Simulation summary

vdW-DF3-opt1 predicts that SnSi4Ge2C3 [Cm, no. 8] (remark: doubtful: it includes the strain energy of another functional's geometry) has an enthalpy of formation of 0.28 eV/atom. DFT (PBEsol) predicts that GaAg3 [P-6m2, no. 187] has an enthalpy of formation of -0.04 eV/atom. hybrid DFT (HSE06) gives Y3ScC2 [R-3m, no. 166] an enthalpy of formation of -0.45 eV/atom. RPA@r²SCAN gives HCoO2 [Cmc2_1, no. 36] an enthalpy of formation of -1.10 eV/atom.